Simulation summary

Calculations on RuRhGaSi (ruthenium rhodium gallium silicide) (F-43m, No. 216) with DFT (r2SCAN) yield an imaginary part of the interband dielectric function at 0.5 eV of 44, an imaginary part of the interband dielectric function at 0.75 eV of 24, an imaginary part of the interband dielectric function at 1 eV of 26, an imaginary part of the interband dielectric function at 1.25 eV of 24, an imaginary part of the interband dielectric function at 1.5 eV of 20 and an imaginary part of the interband dielectric function at 2 eV of 16.
With r2SCAN+rVV10, we obtain for K2ZnSnTe4 (I-42m) a mean net atomic charge of K from Bader analysis of 0.79 e, a mean net atomic charge of Zn from Bader analysis of 0.60 e, a mean net atomic charge of Sn from Bader analysis of 0.81 e and a mean net atomic charge of Te from Bader analysis of -0.75 e.